First-principles data

At the r2SCAN level, monoclinic Cd₅S₃Te₂ (C2, #5) shows a mass per unit volume of 5.241 g/cc, a mean nearest-neighbour (NN) spacing of 2.608 Å, an a-axis lattice constant of 13.71 Å, a b-axis lattice constant of 6.146 Å, a lattice parameter c of 9.702 Å and a β angle of the conventional unit cell of 134.9 degrees.

According to r2SCAN, tetragonal Ta₂Ti₂GeSi (P4mm, #99) has a mass per unit volume of 9.768 g/cc, a mean nearest-neighbour (NN) spacing of 2.611 Å, an a-axis lattice constant of 3.613 Å, a lattice parameter c of 7.272 Å and a mean bond length between the Ti site and its 8 nearest neighbours of 2.595 Å.